Calculated properties

strontium calcium telluride SrCa₅Te₆ (C2/m) by MS1 (remark: doubtful) -> effective mass of electrons 0.37 m₀
BiCu₂LaO₂Se₂ (P4mm) by MGGAC -> effective mass of electrons 0.26 m₀
In5AlP4As2 (P3m1) by r2SCAN -> effective mass of electrons 0.07 m₀
C₆H₈B₂Se₄ (P1̄) by rVV10 (remark: doubtful) -> effective mass of electrons 2.16 m₀
C₂N₂Te₃ (Pnma) by PBEsol -> effective mass of electrons 0.60 m₀
MnPb₄Se₄Te (I4̄) by r2SCAN -> effective mass of electrons 0.27 m₀
bismuth diselenide (BiSe₂) (C2/m) by r2SCAN+D3(BJ) (remark: doubtful) -> effective mass of electrons 0.23 m₀
hafnium titanium oxide HfTi₃O₈ (Cm), biaxial ε_∥ = -1%, (001) plane by r2SCAN -> effective mass of electrons 0.74 m₀
lanthanum thallium sulfide LaTlS₂ (R3̄m), same cell size and shape as LaTlSe₂ by WC -> effective mass of electrons 1.28 m₀
yttrium bismuth oxide YBiO₄ (I4₁/amd), biaxial ε_∥ = -2.4%, (001) plane by r2SCAN -> effective mass of electrons 0.30 m₀
HgMg₄Se₂Te₃ (R3m) by PBEsol -> effective mass of electrons 0.11 m₀
cesium lead bromide (CsPbBr₃) (P4/mbm), biaxial ε_∥ = +2.4%, (001) plane by HSE06 (remark: doubtful: the result may have an error that comes from the set-up or the analysis) -> effective mass of electrons 0.27 m₀
Sr3SnTe4 (Pmm2) by mBJ -> effective mass of electrons 0.44 m₀
calcium nitride chloride (Ca₂NCl) (R3̄m), [11̄00]–[112̄0] shear strain: +3% by LDA (remark: doubtful) -> effective mass of electrons 0.54 m₀
tantalum molybdenum oxide Ta₂MoO₈ (Cmm2), (100)-plane biaxial strain: +2.4%, cell clamped out of plane by PBEsol (remark: doubtful) -> effective mass of electrons 4.24 m₀
LaLuTa2N4O2 (Fmm2) by r2SCAN -> effective mass of electrons 0.46 m₀